1. MoSi2-type Cr$_{2}$Al, Ca$_\text{Cr}$ defect, sublattice concentration 1/18: PBEsol average DOS within approximately ±0.4 eV of the Fermi level 0.793 states/eV per atom
2. W$_{4}$MoGe$_{5}$Si$_{5}$ (Cm, No. 8), V$_\text{Si}^{×}$ defect (site 3 of 5), cell size N$_{atoms}$ = 30: HSEsol average DOS within approximately ±0.4 eV of the Fermi level 0.285 states/eV per atom
3. TiRh$_{7}$ (Fm$\bar{3}$m, No. 225), Mg$_\text{Ti}$ defect, sublattice concentration 1/4: HSE06 average DOS within approximately ±0.4 eV of the Fermi level 0.718 states/eV per atom
4. CuLi4 (I4/m): r2SCAN+SOC average DOS within approximately ±0.4 eV of the Fermi level 0.362 states/eV per atom
5. CaAu6Ga2 (P-31m), neutral Ga interstitial, 27-atom cell: r2SCAN average DOS within approximately ±0.4 eV of the Fermi level 0.312 states/eV per atom
6. Ta2V3Co (R-3m): LDA average DOS within approximately ±0.4 eV of the Fermi level 1.126 states/eV per atom
7. B6C (R-3m), Ga substituting for C, 25% Ga: PBEsol+D3 (remark: doubtful: the average over energy may be far from the value at the Fermi level itself, and can even change the other way) average DOS within approximately ±0.4 eV of the Fermi level 0.148 states/eV per atom
8. TaNbW$_{2}$Co$_{12}$ (P3m1, No. 156), Ta$_\text{Co}^{×}$ defect (next to 8 Co, 1 Nb and 3 W), cell size N$_{atoms}$ = 48: PBEsol average DOS within approximately ±0.4 eV of the Fermi level 0.906 states/eV per atom, degree of spin polarisation around E$_{F}$ -1.55 %, M$_{tot}$ per cell 3.057 μ_B, max. atomic spin moment m$_{s}$ 0.275 μ_B
9. Ti$_{2}$C (P$\bar{3}$m1, No. 164), Ti$_\text{i}^{×}$ defect, cell size N$_{atoms}$ = 27: HISS average DOS within approximately ±0.4 eV of the Fermi level 0.551 states/eV per atom
10. Sc$_{5}$Ga$_{2}$Si (Fmmm, No. 69): r2SCAN+D3(BJ)-ATM average DOS within approximately ±0.4 eV of the Fermi level 0.989 states/eV per atom
11. NbIr$_{7}$ (Fm$\bar{3}$m, No. 225): HSE06 average DOS within approximately ±0.4 eV of the Fermi level 0.563 states/eV per atom
12. Cu3Au-type ScIr$_{3}$, Nb$_\text{Sc}$ defect, sublattice concentration 1/8: r2SCAN+D3(BJ)+SOC average DOS within approximately ±0.4 eV of the Fermi level 0.843 states/eV per atom